Calculated properties

## MoSi2-type OsAl₂
rVV10 results
ΔEf: -0.53 eV/atom

## diaspore (AlO(OH)) (Pnma)
rVV10 results
ΔEf: -2.44 eV/atom
lab value: formation enthalpy -999.4 kJ/mol (diaspore, 298.15 K)